DFT results

We ran HSE06-D3(BJ)//r²SCAN+rVV10 with a ωB97M-V cluster correction on the reaction Ga-O-H* + Zr(NMe2)4 → Ga-O-Zr(NMe2)3* + HNMe2 (next cycle's ligand exchange; following O-H* + GaMe3 → O-GaMe2* + CH4 and then O-GaMe2* + H2O → O-GaMe(OH)* + CH4 and then O-GaMe(OH)* + H2O → O-Ga(OH)2* + CH4; the grafted Ga is bonded to one O and one OH of the surface) on α-cristobalite SiO₂(101) surface with 4.9 single silanol groups/nm² (cell area 1.63 nm²) (remark: r2SCAN+rVV10 missed its lab check on barriers; a lower path may exist; other bonds change too; the starting surface has a lower form) and found that its activation barrier (from the adsorbed state) is 0.75 eV, its transition-state energy (relative to the separated reactants) is -1.82 eV, its reverse barrier (from the adsorbed products) is 1.45 eV and its overall barrier (largest rise from any state to a later one, desorption included) is 1.85 eV.